Calculations on AuPH$_2$ [P4$_2$22, tetragonal] with r²SCAN+rVV10 yield a mass density of 6.20 g/cm³, an energy relative to competing phases of -4 meV/atom and an E$_{coh}$ of 3.07 eV per atom.

Calculations on Sn$_2$Ag$_2$Ca$_2$Te$_5$ [P$\bar{3}$m1, trigonal] with r²SCAN+rVV10 yield an average volume per atom of 29.9 Å³ per atom.